Simulation summary

| Crystal | Case | Theory | Remark | Result |
|---|---|---|---|---|
| AlEt3 adsorbed on bare GaN(10-10) | coverage 1.01 per nm², intact | HSE06-D3//r2SCAN+rVV10 | not checked against measurements; counts from the monomer, though the vapour can be largely dimers; at best metastable, as a reacted form is lower in r2SCAN+rVV10 | E_ads (negative for stable adsorption) -3.07 eV |
| H2 adsorbed on a (110) molybdenum surface already carrying 2.3 ethylcyclopentadienyl ligands per square nanometer | 1.75 nm² cell | RPBE//rev-vdW-DF2 | the same calculation in rev-vdW-DF2 missed its lab check on clean surfaces; an adsorbed state may be short-lived; it may split as it lands | adsorption energy (negative values indicate binding) 0.27 eV |